compound	symmetry	method	result
Al16Co3Y4	P4/mmm	r²SCAN	field gradient Vzz (Y) 1.98 ×10²¹ V/m²; field gradient's asymmetry (Y) 0.97
TlCdF3	R3c	r²SCAN	field gradient Vzz (Tl) 3.73 ×10²¹ V/m²; field gradient's asymmetry (Tl) 0.00; field gradient Vzz (Cd) 1.13 ×10²¹ V/m²; field gradient's asymmetry (Cd) 0.00; field gradient Vzz (F) 7.24 ×10²¹ V/m²; field gradient's asymmetry (F) 0.05
FeCo5	P-1	r²SCAN	field gradient Vzz (Fe) -1.59 ×10²¹ V/m²; field gradient's asymmetry (Fe) 0.15
ordered CaGa1.5Al2.5	Ibam	r²SCAN	field gradient Vzz (Ca) 0.76 ×10²¹ V/m²; field gradient's asymmetry (Ca) 0.03; quadrupole coupling size (Ca) 0.746 MHz; highest NQR line (Ca) 0.160 MHz
TlCu3S3	Pm-3n	r²SCAN	field gradient Vzz (Tl) 0.00 ×10²¹ V/m²; field gradient Vzz (Cu) 1.35 ×10²¹ V/m²; field gradient's asymmetry (Cu) 0.00; quadrupole coupling size (Cu) 7.16 MHz; highest NQR line (Cu) 3.58 MHz; field gradient Vzz (S) 8.94 ×10²¹ V/m²
AgSe2	Pa-3	r²SCAN	field gradient Vzz (Ag) 0.87 ×10²¹ V/m²; field gradient's asymmetry (Ag) 0.00; field gradient Vzz (Se) 38.4 ×10²¹ V/m²; field gradient's asymmetry (Se) 0.00
AsS3Sb	Pnma	r²SCAN+rVV10	field gradient Vzz (Sb) -18.6 ×10²¹ V/m²; field gradient's asymmetry (Sb) 0.48; quadrupole coupling size (Sb) 245 MHz; highest NQR line (Sb) 70.5 MHz; field gradient Vzz (As) -13.7 ×10²¹ V/m²; field gradient's asymmetry (As) 0.01
Ba3Ge2MnO8	P-3m1	r²SCAN+U	field gradient Vzz (Mn) -1.52 ×10²¹ V/m²; field gradient's asymmetry (Mn) 0.00; quadrupole coupling size (Mn) 12.2 MHz; highest NQR line (Mn) 3.65 MHz; field gradient Vzz (Ge) -6.82 ×10²¹ V/m²; field gradient's asymmetry (Ge) 0.01
CLa2O5	Ama2	r²SCAN	field gradient Vzz (La) -7.46 ×10²¹ V/m²; field gradient's asymmetry (La) 0.31; quadrupole coupling size (La) 37.2 MHz; highest NQR line (La) 7.89 MHz; field gradient Vzz (C) 2.96 ×10²¹ V/m²; field gradient's asymmetry (C) 0.13
CdCsTe3Tm	Cmcm	r²SCAN+rVV10	field gradient Vzz (Cs) 3.66 ×10²¹ V/m²; field gradient's asymmetry (Cs) 0.20; quadrupole coupling size (Cs) 0.304 MHz; highest NQR line (Cs) 0.065 MHz; field gradient Vzz (Cd) -4.99 ×10²¹ V/m²; field gradient's asymmetry (Cd) 0.46
stannite-type CdCu2Se4Sn	-	r²SCAN	field gradient Vzz (Sn) -1.11 ×10²¹ V/m²; field gradient's asymmetry (Sn) 0.00; field gradient Vzz (Se) 23.8 ×10²¹ V/m²; field gradient's asymmetry (Se) 0.30
Al2CuZr6	P-62m	r²SCAN	field gradient Vzz (Cu) 6.88 ×10²¹ V/m²; field gradient's asymmetry (Cu) 0.00; quadrupole coupling size (Cu) 36.6 MHz; highest NQR line (Cu) 18.3 MHz; field gradient Vzz (Al) 3.18 ×10²¹ V/m²; field gradient's asymmetry (Al) 0.00